Computed values

DFT (r2SCAN) predicts that an O atom (neighbours Zn at 1.97 Å (which has 4 O), Zn at 1.97 Å (4 O), Zn at 2.05 Å (4 O), In at 2.20 Å (6 O)) in amorphous phase of InGaZnO4 (270 K/ps quench) (sample 4, generated by quenching, no defect introduced) (remark: not checked against measurements; a learned potential made the glass) has an O 1s XPS binding energy shift (initial-state approximation) referenced to the mean of all O sites in the defect-free film of -0.05 eV.